Calculated properties

N out-diffusion at the Si/Ti-terminated C54-TiSi2(131) surface (axes a < b < c, the most weakly bound atom of an adsorbed layer of 5.4 N atoms/nm² (4 per cell), with the others left on the surface, from its most stable site 2.15 to 4.3 Å deep to that up to 2.15 Å deep) was studied in r2SCAN+rVV10 + harmonic transition-state theory on rescaled rev-vdW-DF2 geometries and vibrations (remark: not checked against measurements), where its log₁₀ k (T = 200 °C, k in s⁻¹) equals -1.6, its log₁₀ k (T = 300 °C, k in s⁻¹) equals 1.0 and its log₁₀ k (T = 400 °C, k in s⁻¹) equals 2.8.